Computed values

According to WC, a V$_{As}$ (q = 0) center in ZnMnAsO (space group P4/nmm) (32-atom supercell, referenced to the pure elements) (remark: doubtful: it includes the strain energy of another functional's geometry) has an energy of formation of 1.27 eV.

At the r²SCAN level, a Sb$_{Ti}$ (q = 0) center in TiSbTe (space group C2/m) (30-atom supercell, referenced to the pure elements) shows an energy of formation of 3.67 eV.

According to r²SCAN+D3(BJ)-ATM+SOC, a V$_{Hf}$ (q = 0) center (site 2 of 2) in Cu$_{4}$Hf$_{3}$Sn$_{4}$ (space group I-42m) (33-atom supercell, referenced to the pure elements) (remark: doubtful: it includes the strain energy of another functional's geometry) has an energy of formation of 3.04 eV.

At the r²SCAN level, a V$_{In}$ (q = 0) center (site 2 of 4) in In$_{7}$As$_{5}$Sb$_{2}$ (space group Immm) (28-atom supercell, referenced to the pure elements) shows an energy of formation of 1.84 eV.

At the SevenNet-l3i5 (machine-learned potential) level, a Li$_{i}$ (q = 0) center in Cd$_{2}$P$_{2}$O$_{7}$ (space group P-1) (44-atom supercell, referenced to the pure elements) shows an energy of formation of -1.84 eV.

At the r²SCAN+rVV10 level, a Zn$_{Rh}$ (q = 0) center in TaRhCoZn (space group I-4m2) (32-atom supercell, referenced to the pure elements) shows an energy of formation of 1.94 eV.

According to MS2, a V$_{Nb}$ (q = 0) center in Ba$_{2}$AlNbO$_{6}$ (space group P4/mmm) (40-atom supercell, referenced to the pure elements) (remark: doubtful: it includes the strain energy of another functional's geometry) has an energy of formation of 13.68 eV.

According to BEEF-vdW, a neutral O vacancy (site 1 of 2) in La2IrRhP2O2 (space group P-4m2) (32-atom cell, from the pure elements) (remark: doubtful: it includes the strain energy of another functional's geometry) has an energy of formation of 5.33 eV.

According to r²SCAN, a V$_{Sn}$ (q = 0) center in a sheet of Sn$_{2}$PtS$_{6}$ (27-atom supercell, referenced to the pure elements) has an energy of formation of 5.15 eV.

According to PBEsol, a neutral Si vacancy (site 1 of 3) in La2Pt3AgSi4 (space group P-4m2) (40-atom cell, from the pure elements) has an energy of formation of 2.19 eV.

According to r²SCAN+SOC, a neutral Sn-on-Sb antisite in Au5Sn2Sb2 (space group C2/m) (27-atom cell, from the pure elements) (remark: doubtful: it includes the strain energy of another functional's geometry) has an energy of formation of -0.34 eV.

According to PET-MAD-S 1.6 (machine-learned potential), a V$_{Sb}$ (q = 0) center (4-fold site) in La$_{2}$Pd$_{4}$AgSb$_{3}$ (space group P-4m2) (30-atom supercell, referenced to the pure elements) has an energy of formation of 2.50 eV.

At the PBEsol level, a N$_{C}$ (q = 0) center in Mg$_{2}$Zr$_{4}$CN (space group P-3m1) (32-atom supercell, referenced to the pure elements) shows an energy of formation of -2.07 eV.

According to SOGGA, a V$_{Zr}$ (q = 0) center in ZrCrGe (space group P31m) (27-atom supercell, referenced to the pure elements) (remark: doubtful: it includes the strain energy of another functional's geometry) has an energy of formation of 4.72 eV.

According to TM, a V$_{Te}$ (q = 0) center in TaW$_{3}$Se$_{6}$Te$_{2}$ (space group P-6m2) (36-atom supercell, referenced to the pure elements) (remark: doubtful: it includes the strain energy of another functional's geometry) has an energy of formation of 2.75 eV.

At the r²SCAN+SOC level, a N$_{C}$ (q = 0) center (next to 2 Hf and 4 Ta) in Hf$_{2}$Ta$_{2}$C$_{3}$N (space group Pmmm) (32-atom supercell, referenced to the pure elements) (remark: doubtful: it includes the strain energy of another functional's geometry) shows an energy of formation of -0.59 eV.

At the PET-OMat-S (machine-learned potential) level, a Co$_{Pt}$ (q = 0) center (next to 4 Co and 8 Pt) in MnCoPt$_{6}$ (space group P4/mmm) (32-atom supercell, referenced to the pure elements) (remark: not the ground state) shows an energy of formation of 0.01 eV.

At the HSE06 level, a Mo$_{Ta}$ (q = 0) center in TaMo$_{4}$ (space group I4/mmm) (Ta-rich limit, 25-atom supercell) (remark: doubtful: it includes the strain energy of another functional's geometry) shows an energy of formation of 0.96 eV.

At the PBEsol level, a Sc$_{Pt}$ (q = 0) center (next to 2 Si) in Sc$_{3}$Pt$_{7}$Si$_{4}$ (space group P-1) (28-atom supercell, referenced to the pure elements) shows an energy of formation of 0.64 eV.

According to optPBE-vdW, a neutral Pb interstitial in Cs2PbF6 (space group P-3m1) (27-atom cell, from the pure elements) (remark: doubtful: it includes the strain energy of another functional's geometry) has an energy of formation of -1.17 eV.

According to r²SCAN, a C$_{i}$ (q = 0) center in BaSn$_{2}$Ge$_{2}$ (space group I4/mmm) (25-atom supercell, referenced to the pure elements) has an energy of formation of 2.25 eV.

According to PBEsol, a P$_{Co}$ (q = 0) center in MnCoP$_{6}$ (space group C2/m) (32-atom supercell, referenced to the pure elements) has an energy of formation of 1.79 eV.

At the r²SCAN level, a neutral W vacancy (site 2 of 2) in TaW3S8 (space group Imm2) (24-atom cell, from the pure elements) (remark: doubtful: it includes the strain energy of another functional's geometry) shows an energy of formation of 5.23 eV.

According to BEEF-vdW, a Pt$_{Ba}$ (q = 0) center in Ba$_{2}$CaPt$_{7}$B$_{2}$ (space group C2/m) (36-atom supercell, referenced to the pure elements) (remark: doubtful: it includes the strain energy of another functional's geometry) has an energy of formation of 2.29 eV.

At the optB88-vdW level, a V$_{Se}$ (q = 0) center (site 4 of 5) in Be$_{2}$Zn$_{3}$Se$_{5}$ (space group R3m) (40-atom supercell, referenced to the pure elements) (remark: doubtful: it includes the strain energy of another functional's geometry) shows an energy of formation of 4.97 eV.

At the MACE-MPA-0 (machine-learned potential) level, a V$_{Cu}$ (q = 0) center (next to 7 Al and 3 Cu) in ZrCu$_{5}$Al$_{7}$ (space group C2) (26-atom supercell, referenced to the pure elements) shows an energy of formation of 1.02 eV.

According to MACE-MPA-0 (machine-learned potential), a V$_{Ga}$ (q = 0) center in Ga$_{3}$Al$_{4}$P$_{7}$ (space group R3) (28-atom supercell, referenced to the pure elements) has an energy of formation of 2.89 eV.

At the PET-OMAD-S (machine-learned potential) level, a V$_{Al}$ (q = 0) center (site 1 of 2) in ordered YIn$_{0.2}$Al$_{0.8}$ (space group P4/mmm) (40-atom supercell, referenced to the pure elements) shows an energy of formation of 1.28 eV.

At the PBEsol+D3 level, an Al$_{i}$ (q = 0) center in Al$_{6}$PAs$_{5}$ (space group P-4m2) (48-atom supercell, referenced to the pure elements) (remark: doubtful: it includes the strain energy of another functional's geometry) shows an energy of formation of 3.52 eV.

At the LDA level, a neutral O vacancy (site 2 of 3) in BaZrSiO5 (space group C2/c) (32-atom cell, from the pure elements) (remark: doubtful: it includes the strain energy of another functional's geometry) shows an energy of formation of 6.60 eV.

At the r²SCAN+D3(BJ) level, a neutral Si vacancy in Y3PdZn3Si2 (space group P31m) (27-atom cell, from the pure elements) shows an energy of formation of 2.44 eV.

At the r²SCAN level, a V$_{Ga}$ (q = 0) center in ordered In$_{0.75}$Ga$_{0.25}$As (space group Pmm2) (32-atom supercell, referenced to the pure elements) shows an energy of formation of 3.85 eV.